Computed values

crystal  system  functional  remark  result
SiI₄ surface species on a NiSi₂(111) slab with silicon termination  -  optB88-vdW//rev-vdW-DF2  the same calculation in rev-vdW-DF2 missed its lab check; an adsorbate has partly split  energy of adsorption (negative = exothermic) -1.09 eV; reaction energy to form it from the gases HI, SiH₄ and H₂ -3.83 eV
atomic O adsorbed on chlorinated α-Al2O3(0001), with 5.1 terminal Cl and 5.1 bridging OH per nm²  coverage 0.73 per nm²  ωB97M-V//r2SCAN+rVV10  not checked against measurements; at best metastable, as a reacted form is lower in r2SCAN+rVV10; a bond of the surface opens  adsorption energy, defined as E(adsorbate/surface) − E(surface) − E(free adsorbate) -1.60 eV; adsorption energy with respect to 1/2 O₂(g) 1.07 eV